First-principles data

| Crystal | Space group | System | Theory | Theoretical bandgap energy [eV] |
|---|---|---|---|---|
| Mn2N | Pnnm | +2% biaxial strain in the (001) plane | MS0 | 0.00 |